{"formula": "TiV4Mo", "sg": "F-43m, No. 216", "xc": "r²SCAN", "shear modulus (VRH average) [GPa]": 29.39, "aggregate Young's modulus Y (VRH) [GPa]": 83.90, "single-crystal elastic constant C11 [GPa]": 236.5, "single-crystal elastic constant C12 [GPa]": 170.7, "single-crystal elastic constant C44 [GPa]": 27.26, "Hill-averaged Poisson ratio": 0.427}
{"formula": "BaZrTi2O7", "sg": "C2, No. 5", "xc": "MACE-MPA-0+D3(BJ) (machine-learned potential)", "shear modulus (VRH average) [GPa]": 34.87, "aggregate Young's modulus Y (VRH) [GPa]": 93.13, "Hill-averaged Poisson ratio": 0.336, "longitudinal sound speed in the polycrystalline material [km s⁻¹]": 5.790, "speed of sound (shear waves, polycrystal) [km s⁻¹]": 2.881, "Debye characteristic temperature from elastic data [K]": 384.6}